{"formula": "oxygen vacancy near the a-ZrO2/a-Al2O3 interface", "case": "a-ZrO2 side, 5.4 Å from interface 1, site with 3 Zr nearest neighbors", "xc": "TASK", "remark": "one site in one model; the glass itself may hold the carrier; a lower structure may be missing; the same calculation in HSE06 missed its lab check", "+2/0 CTL referenced to the VBM of amorphous ZrO2 [eV]": 3.68}